{"compound": "Zr5Rh (1 3 0)", "space_group": "Cmcm, No. 63", "method": "DFT-r2SCAN", "E_vac − EF [eV]": 3.7}
{"compound": "Mn3FeGe2", "space_group": "Amm2, No. 38", "system": "double counting: fixed, bands: r2scan, kelvin: 600", "method": "r²SCAN+DMFT at 600 K with a fixed double counting, paramagnetic", "PM-state E_gap (DMFT) [eV]": 0.0, "long-lived local magnetic moment (DMFT) [Bohr magnetons]": 3.15, "instantaneous local moment (DFT+DMFT) [Bohr magnetons]": 3.397}